Computed values

We ran PBEsol on Zn(Ni) in PtNiCu2 (space group I4/mmm, No. 139) (1 in 8) and found that its substitutional energy is -0.99 eV. When neutral Zn(Ge) in Ca3ZnAl3Ge2 (space group P-62m, No. 189) (27-atom cell) is calculated with optB86b-vdW, the average DOS within approximately ±0.4 eV of the Fermi level is 0.340 states/eV per atom. When BiSbV2O8 (space group Pnc2) is calculated with HSE06, the heat of formation is -1.96 eV/atom. We ran HSE06 on MnFe3Co2SnSi (space group P-4m2, No. 115) (remark: doubtful: the cell isn't fully relaxed) and found that its average DOS within approximately ±0.4 eV of the Fermi level is 0.292 states/eV per atom, its degree of spin polarisation around EF is -24.75 % and its maximum local spin moment is 3.921 μB.